crystal  symmetry  system  functional  result
TiSiO4  F-43m  (111) surface, ending in half a plane of O over Si and, on the other side, ending in half a plane of O over Ti  DFT (r2SCAN)  mean surface energy 1.37 J/m²; mean tensile surface stress averaged over directions -0.1 N/m
Bi1 Cu1 La2 S5  #62  (101) surface, LaS termination above Bi, from the bulk band edges  DFT (r2SCAN)  ionization potential 5.18 eV
anatase titania  -  H-H pair (H_i–H_i)  hybrid DFT (HSE06)  binding energy (positive if they attract) (H_i(+1) + H_i(+1) → H_i–H_i(+2)) 0.00 eV
FeB-type titanium monosilicide  #62  (001) surface, Ti termination above Si  DFT (r2SCAN)  tensile surface stress averaged over directions 1.2 N/m